First-principles data

Crystal, Space group, Case, Theory, Remark, Hole conductivity effective mass (directional harmonic mean) [mₑ]
skippenite (Bi2Se2Te), R-3m, +1.5% biaxial strain in the (11-20) plane, HSE06+D3, doubtful, 0.388